First-principles data

When a Ni dopant on an Al site (site 1 of 6) in ordered Ta0.25Nb0.75Al3 (No. 10) (1 in 24) is calculated with optB86b-vdW (remark: doubtful: it includes the strain energy of another functional's geometry), the substitution energy is 0.97 eV.

When a neutral Sc self-interstitial in ScFeSi (No. 129) (24-atom cell, from the pure elements) is calculated with PBEsol, the defect formation energy is 2.38 eV.

When the (110) surface of CoNiCuAl3 (P4mm) (4.1 Å film) is calculated with SOGGA, the net magnetic moment μ is 0.09 μB per atom.

When a Ge dopant on a C site in RbCrC2O6 (No. 148) (1 in 8) is calculated with GW (G₀W₀@HSE06), the calculated largest energy gap near the Fermi level is 5.858 eV and the calculated gap between the highest occupied and lowest unoccupied levels is 5.858 eV.

When the (11-20) surface of CoPd3 (R-3m) (5.4 Å film) is calculated with r²SCAN, the calculated E_g is 0.00 eV.

When Ti3Ir3Si2Ge (No. 174) is calculated with PET-MAD-S 1.6 (machine-learned potential), the compression modulus is 182 GPa.

When a (110)-oriented film of CaLaCuGa (about 10 Å thick, with Mg for the outermost Ca) is calculated with PBEsol, the calculated E_g is 0.00 eV.

When a (0001)-oriented surface of Au2Sb (No. 194) (8.6 Å film) is calculated with rVV10, the E_vac − E_F is 4.86 eV.

We ran HISS+SOC on the (010) surface of BaMgF4 (Cmcm) (14.4 Å film) and found that its ionization energy is 10.60 eV.

When a 2D sheet of Ti2Pt3Se10 (No. 12) (2 layers) is calculated with EV93, the EA is 4.53 eV.

When a (10-10)-oriented surface of CaAuAl (No. 189) (6.2 Å film) is calculated with SOGGA (remark: doubtful), the density of electronic states g(E) within roughly 0.2 eV on either side of the Fermi level is 0.538 states/eV per atom.

When LaNbMnGe2 (No. 119) is calculated with PET-OMat-S (machine-learned potential), the G_VRH is 39.79 GPa, the Young's modulus (Voigt–Reuss–Hill average) is 103.2 GPa, the elastic tensor component C11 is 113.2 GPa, the elastic tensor component C12 is 79.89 GPa, the elastic tensor component C13 is 61.67 GPa and the elastic tensor component C33 is 131.1 GPa.

We ran LDA on CaGa2SiN4 (No. 121) (remark: doubtful: it includes the strain energy of another functional's geometry) and found that its ΔE_f is -1.04 eV atom⁻¹.

When Ti4InBiN2 (No. 187) is calculated with r²SCAN, the calculated E_g is 0.00 eV.

When Au5BiS4 (No. 2) is calculated with PBEsol, the lowest optical-branch frequency at the BZ center (negative for an imaginary mode) is 13.86 1/cm.

When a (010)-oriented surface of Ba2CaAg2S4 (No. 12) (4.0 Å film) is calculated with HSE06, the EA is 1.76 eV.

When a (100)-oriented surface of FrNa2AsS4 (No. 121) (14.4 Å film) is calculated with PBEsol, the γ_surf is 0.25 J m-2.

We ran LDA on a neutral Ga vacancy (site 2 of 3) in Ca4MgGa3 (P4/mmm) (32-atom cell, from the pure elements) (remark: doubtful: it includes the strain energy of another functional's geometry) and found that its defect formation energy is 1.48 eV.

We ran r²SCAN on the (001) surface of Gd2SCl4 (C2/c) (3.4 Å film) and found that its ionization energy is 6.10 eV.

When a (10-11)-oriented surface of Mg2Hf2Pt3 (No. 166) (11.7 Å film) is calculated with r²SCAN, the mean nearest-neighbor separation is 2.643 angstrom, the separation of the film's two opposite outermost atomic planes is 10.54 angstrom and the shortest nearest-neighbor distance is 2.565 angstrom.

We ran r²SCAN+rVV10 on an Au dopant on a Pt site in IrPtCuAl (No. 216) (1 in 8) and found that its density of electronic states g(E) within roughly 0.4 eV on either side of the Fermi level is 0.336 states/eV per atom.

We ran vdW-DF-cx on the (100) surface of Al5P2As3 (C2) (17.7 Å film) and found that its EA is 4.60 eV.

When a (11-20)-oriented surface of Ti4RuAlN2 (No. 187) (5.9 Å film) is calculated with PBEsol, the E_vac − E_F is 3.49 eV.

When a (010)-oriented surface of Mg2PtPd3 (No. 65) (6.1 Å film) is calculated with HSE06 (remark: doubtful: it includes the strain energy of another functional's geometry), the γ_surf is 1.35 J m-2.